Computed values

compound	symmetry	system	theory	electronic DOS in a window of about ±0.2 eV centered on the Fermi energy [states/eV per atom]
Mg2Sc2Cu	I4/mmm	-1.5% uniaxial strain along [100], other dimensions held	LDA	0.945